DFT results

r²SCAN molecular dynamics predicts that the recoil ejection of F from the surface of Si0.5Ge0.5(100)-(2×1), with one H on each dimer atom, then modified (added HF: 0.8 per nm²) (kick along the outward normal to the F atom, which has 1 F-Si bond to the surface and lies 0.76 Å below the highest atom, 1.22 nm² cell at 0 K, one trajectory after a recoil of 8.212 eV) has a peak pull-back force F_max(F) of 3.25 eV/Å, an outward z-displacement of F at max. force of 0.89 Å, a polar emission angle as the F comes clear of the surface of 38 deg, a lateral translational energy of F upon detachment from the surface of 0.52 eV, a kinetic energy of the substrate when F clears the surface of 0.53 eV and a maximum slab-atom displacement d_max as the F clears the surface of 1.17 Å.
PBEsol on rescaled r²SCAN geometries gives a free-standing 1 nm diameter [001] nanowire of TiSi2 (Fddd) (with a the shortest axis and c the longest, 48 atoms per repeat, as Ti16Si32) (remark: not checked against measurements; partly reconstructed from the ideal cut) an energy per atom relative to the bulk crystal at 0 K of 0.750 eV per atom and a surface excess energy based on nominal area at 0 K of 2.17 J/m².
r2SCAN meta-GGA predicts that a Zn atom (bonded to 4 O; 3.12 Å from the defect) at an O vacancy (charge +2; the missing O was bonded to 1 In and 3 Zn; nearest metals In at 2.0 Å, Zn at 2.4 Å, Zn at 2.4 Å, Zn at 2.5 Å and Zn at 3.1 Å) in amorphous mixed oxide of indium, gallium and zinc in the atomic proportions 1:1:4 (remark: not checked against measurements; a learned potential made the glass; without the cell's charged background, about 0.2 eV higher per unit of positive charge; with the core hole its sign may differ) has an initial-state contribution to the Zn 1s binding energy shift from the average over Zn atoms in the defect-free film of 0.39 eV and a Zn 1s binding energy shift in the initial-state approximation, relative to the same atom without the defect of 0.13 eV.
r²SCAN+rVV10 gives Al-doped polar orthorhombic Hf0.5Zr0.5O2 (Pca2₁) with Al on 6.25% of cation sites and charge-compensating vacancies on 1.56% of O sites (biaxially strained (-1%) (111) film, single Hf15Zr15Al2O63 SQS, coherent polarization reversal by exchange of the polar and nonpolar spacer layers) a volume per cation at the transition state of 33.34 Å^3 and a computed VBM–CBM gap (at the transition state) of 4.0 eV.
r2SCAN meta-GGA predicts that a free-standing 0.46 nm diameter [110] nanowire of Al (Fm-3m) (3 atoms per repeat) has a Fermi-level DOS per atom of 0.775 states/(eV atom).
HSE06 hybrid DFT gives the point defect N_i in beta-silicon nitride (ground-state configuration in each charge state) (remark: not checked against measurements) a ΔV_rel (q = -1, E_F = E_V) of 7.5 Å^3, a V_rel (q = -1, E_F = CBM) of 5.3 Å^3, a linear strain dependence of the formation energy under in-plane biaxial tension on (001), defect charge -1, Fermi level pinned at the valence band edge of -174 meV/%, a strain derivative of the defect formation energy for uniaxial stress along [100] (tensile strain positive), charge state -1, E_F at the VBM, minimum over defect orientations of -194 meV/% and a formation energy change per unit tensile strain under [100] uniaxial stress, highest value over orientations, q = -1, E_F at the valence band maximum of 57 meV/%.
r²SCAN with semicore states predicts that an O atom (bonded to 2 In and 2 Zn at 2.03 to 2.34 Å) in amorphous In-Zn-O with In:Zn = 1:1 (non-defective cell, melt-quench realization 2) (remark: such values missed their lab check; a learned potential made the glass) has a NQCC C_Q for ¹⁷O of 4.21 MHz.
r²SCAN+rVV10 predicts that HF/hydroxylated β-Ga2O3(010) (HF coverage 4.4 nm⁻², initial terminal OH 5.8 nm⁻², initial bridging OH 5.8 nm⁻²) (periodic surface cell, 1.37 nm² in area) has a mean QTAIM (Bader) atomic charge of added F bonded to 1 Ga of -0.79 e and a mean F-Ga bond distance for added F coordinated to 1 Ga of 1.899 Å.